{"formula": "a-Si3N4 with 4.3 NH2 sites/nm² and 4.3 NH sites/nm²", "case": "band of the Si-N stretch of NH2 bonded to Si (3 modes per cell) at the reacting site before the step N-H* + Hf(NMe2)4 → N-Hf(NMe2)3* + HNMe2, computational cell 1.2 nm² in area", "xc": "DFT (PBEsol)", "remark": "not checked against measurements; one small patch, and a learned potential made the glass", "IR band intensity per simulation cell (electric field along the surface normal) [km/mol]": 56}
{"formula": "α-Al2O3 (0001), clean surface", "case": "ligand transfer O* + TiF4 → O-TiF3* + F*, which hands F to a top Al atom (originally bonded to 3 O), periodic surface cell, 1.37 nm² in area", "xc": "RPBE//r2SCAN+rVV10", "remark": "not checked against measurements", "reactant adsorption energy before reaction (negative means binding) [eV]": -2.75, "reaction energy ΔEr from the isolated reactants to the product [eV]": -3.02}
{"formula": "interstitial H near the interface of SiO2 on relaxed Si0.25Ge0.75(001)", "case": "distance to interface 2 = 1.5 Å, in a-SiO2, CN(O) = 1 at q = +1, CN(Si) = 1 at q = -1", "xc": "DFT (r2SCAN)", "remark": "one site in one model; the H stays a proton, with its electrons on the stack's own atoms; its depth differs with its charge; the same calculation in HSE06 missed its lab check", "0/-1 trap level above the Si0.25Ge0.75 valence band edge [eV]": 0.28}
{"formula": "dissociation of adsorbed H2O2 into 2 adsorbed OH on Ir(111) at a Cp precoverage of 1.9 nm⁻²", "case": "slab area 1.61 × 10⁻¹⁴ cm² per cell", "xc": "rev-vdW-DF2", "remark": "this method missed its lab check on clean surfaces' barriers; the layer has a lower arrangement that the search missed; the clean surface's cell may differ in width", "ΔΔE_TS (covered − clean, each vs. gas phase) [eV]": -0.07}
{"formula": "Ru diffusion along the coincidence-site-lattice interface between Cu(111) and N-terminated WC-structured TaN(0001)", "case": "periodic interface cell with 4:3 surface cells, 30° between the lattices, TaN strain -0.6% × -0.6%", "xc": "DFT (PBEsol)", "remark": "the same calculation in r2SCAN missed its lab check; an idealized interface", "Q along [-101] (formation + migration) [eV]": 1.91, "Q along [1-21] (formation + migration) [eV]": 1.91, "activation energy in the easiest direction minus the bulk value [eV]": -0.65, "ΔQ + E_seg for the direction of lowest activation energy, with ΔQ = Qgb − Q_bulk [eV]": -0.96}
{"formula": "amorphous In-Ga-Zn oxide (In:Ga:Zn = 10:1:1)", "case": "O atom (bonded to 2 In, 1 Ga and 1 Zn; 2.52 Å from the defect) at interstitial H (charge -1; as H on metal; nearest metals In at 1.9 Å, In at 2.2 Å, Ga at 2.9 Å, Zn at 2.9 Å and In at 3.1 Å)", "xc": "DFT (r2SCAN)", "remark": "not checked against measurements; a learned potential made the glass; usually not the lowest form at this charge; without the cell's charged background, about 0.2 eV higher per unit of positive charge; with the core hole its sign may differ", "O 1s XPS binding energy shift (initial-state approximation) referenced to the mean of all O sites in the defect-free film [eV]": 0.38, "initial-state chemical shift of the O 1s XPS binding energy from the same atom's defect-free value [eV]": -0.17}
{"formula": "cleavage of the Al–O bond by HCl in water for the Al(OH)2(H2O)-OAl(OH)2(H2O) cluster model of Al2O3", "case": "3 additional explicit water molecules, 1 M preassociated etchant, incoming ligand binds to the metal first", "xc": "r2SCAN-D4/SMD//B3LYP-D4", "remark": "this method missed its lab check; the vibrations don't confirm a saddle; the metal has fewer neighbors than in many solids, so may react far more easily than its film; the metal may hold too few waters; ωB97M-V's barriers on metals are below measured ones; forms with a further bridge, which can be much lower, were left out", "log10 of the reaction rate per bond in 1/s from the Eyring equation at 25 °C with the preassociated etchant complex at 1 M": 3.3}
{"formula": "gas-phase dissociative electron attachment e⁻ + YH(NMe2)2 → YH(NMe2) + NMe2⁻", "xc": "B2GP-PLYP-D3(BJ)//ωB97X-D3(BJ)", "remark": "not checked against measurements", "thermochemical threshold Eth(0 K) [eV]": 3.27}
{"formula": "ferroelectric o-phase (Pca21) Hf0.5Zr0.5O2 (001) layer between two grounded W (110) contacts", "case": "8 cation planes thick, ordered alloy, bcc W strained to fit the film, abrupt single-domain model, polarization counted from cubic fluorite, with Hf in place of all the outermost cations at its top interface, polarized toward the top interface, planes counted from the interface that the polarization points away from", "xc": "r2SCAN+rVV10", "remark": "not checked against measurements", "layer-projected DOS at the Fermi energy, cation layer 7 [per eV per cation]": 0.0090, "layer-projected DOS at the Fermi energy, cation layer 8 [per eV per cation]": 0.26}
{"formula": "near-interface C_O with added H in a-SiO2/a-InGaZnO4 (model 2)", "case": "1.9 Å into the a-InGaZnO4 from interface 1", "xc": "HISS", "remark": "one site in one model; includes a wider rearrangement of the stack; an unsure charge correction; the passivant doesn't stay bonded at the defect; its depth differs with its charge; not checked against measurements", "Eb(H) at EF = EV of a-InGaZnO4 (vs. free H atom, Eb > 0 means bound) [eV]": 6.13, "binding energy Eb referenced to an isolated H atom, positive for a bound state, for the Fermi level at the middle of the amorphous InGaZnO4 band gap [eV]": 4.35}
{"formula": "rutile GeO2 (P42/mnm) doped with Ta on 2.08% of the Ge sites (7.5×10²⁰ cm⁻³)", "case": "neutral dopants arranged periodically, fixed undoped r2SCAN cell, without spin-orbit interaction", "xc": "TASK on r2SCAN geometries", "remark": "the same calculation in HSE06 missed its lab check; other states lie between the host-like edges", "computed energy gap change due to doping, between the band edges of host character [eV]": 0.112}
{"formula": "reaction Rh(C2H4)2(acac)* → Rh(C2H4)(acac)* + C2H4* on Rh(111) precovered with 7.6 CO per nm²", "case": "1.57 nm² cell, acac: acetylacetonate", "xc": "harmonic transition-state theory on r2SCAN+rVV10//rev-vdW-DF2", "remark": "the same calculation in rev-vdW-DF2 missed its lab check on clean surfaces' barriers; the barrier may be far too high, as the path may not begin at the reactant's lowest pose; a lower path may have been missed; any barrier to entering the layer is left out; no saddle was found on the path; the slab's lower magnetic state isn't used; may be too fast, as any rise to the separated fragments isn't counted", "log10 of the reactive sticking probability at 300 °C, assuming no blocking by the layer": 0.0}
{"formula": "a-In-Ga-O (cation ratio In:Ga = 1:2)", "case": "Ga atom (with a share of the trapped electrons; neighbours O at 1.87, 1.89, 1.96 and 1.98 Å; nearest metal In at 2.71 Å; 1.7 Å from the defect) at an O vacancy (charge 0; the missing O was bonded to 1 In and 2 Ga; nearest metals Ga at 1.7 Å, In at 1.8 Å, Ga at 2.4 Å, Ga at 3.4 Å and Ga at 3.4 Å)", "xc": "HSE06 on r2SCAN geometries", "remark": "such values missed their lab check; a learned potential made the glass; it may ionize in a larger cell; the sign means little, as η is near 1", "⁷¹Ga quadrupole coupling constant (C_Q) [MHz]": 6.6, "EFG asymmetry parameter η": 0.96}
{"formula": "silicon nitride Si-N scission by HF2⁻ with NH4⁺ (aqueous, cluster model Si(NHSiH3)2(NH2)-NH2)", "case": "3 extra explicit H2O, [preassociated etchant] = 1 M, associative mechanism", "xc": "r2SCAN-D4/SMD//B3LYP-D4", "remark": "this method missed its lab check", "ΔGRC relative to isolated reactants (T = 25 °C) [kJ/mol]": 4.4, "G(TS1) − G(separated reactants) for Si–F formation at 25 °C [kJ/mol]": 18.2, "Gibbs free energy change for forming the intermediate adduct from the separated reactants at 25 °C [kJ/mol]": -40.6, "Gibbs free energy of TS2 (Si–N bond cleavage) relative to the separated reactants at 25 °C [kJ/mol]": -14.8, "free energy of the product complex with respect to the isolated reactants at 25 °C [kJ/mol]": -77.8}
{"formula": "gas-phase silylation reaction SnCl2 + SiH2Cl2 → Sn(SiHCl2)Cl + HCl", "xc": "ωB97X-D3(BJ)", "ΔS_rxn at 298 K and 1 bar [J/(mol K)]": -8.0, "vibrational zero-point term in ΔrH [kJ/mol]": -6.0}
{"formula": "reaction Al(CH3CH(CH2)CH3)3* → Al(CH3CH(CH2)CH3)2* + CH3CH(CH2)CH3* on Al/Ni-terminated NiAl(110) precovered with 1.2 acac per nm²", "case": "1.64 nm² cell, acac: acetylacetonate", "xc": "harmonic transition-state theory on r2SCAN+rVV10//rev-vdW-DF2", "remark": "the same calculation in rev-vdW-DF2 missed its lab check on clean surfaces' barriers; the saddle has no imaginary mode on a rigid slab; may be too fast, as any rise to the separated fragments isn't counted", "log10(kf/s⁻¹) at 200 °C": 10.5, "log10(kf/s⁻¹) at 300 °C": 10.9, "log10(kf/s⁻¹) at 400 °C": 11.2, "log10 of the reactive sticking probability at 300 °C, assuming no blocking by the layer": 0.0}